V3Fe (space group Pm-3n) was studied in MACE-MPA-0 (machine-learned potential), where its lowest optical phonon at the zone centre (negative if imaginary) equals 128.5 cm⁻¹.

Within DFT-LDA, YCuSTe (space group R-3m) is found to have a volume of 22.2 Å³ per atom.